DFT results

bare Co(0001) versus amorphous SiO2 with 4.1 OH per nm², initial uptake of tetrakis(dimethylamido)molybdenum with no inhibitor, precursor at 10 Pa by transition-state theory on rev-vdW-DF2//r2SCAN+rVV10 (no better than guessing on published processes) (remark: this method missed its lab check on sticking probabilities; first steps on ideal surfaces, not a film's selectivity; one patch of a glass that a learned potential made; the slab has a lower form; this approach missed its lab check on selectivity; uptake on Co(0001) may be too high; uptake on SiO2 may be too high) => log10 of the uptake rate on Co(0001) over that on SiO2 (150 °C) 0.0, log10 of the uptake rate on Co(0001) over that on SiO2 (250 °C) 0.0, log10 of the uptake rate on Co(0001) over that on SiO2 (350 °C) 0.0